Crystal & Space group & System & Theory & Remark & Result \\
\hline
TaNb2B4 & Immm & (141) surface & r2SCAN & - & work function 3.8 eV \\
Gd3NTe3 & Pnma, orthorhombic & - & r2SCAN & the magnetic order is undecided & largest atomic moment 6.91 μB; magnetisation 0.41 T; lead of parallel spins over the best other order -3 meV per magnetic atom \\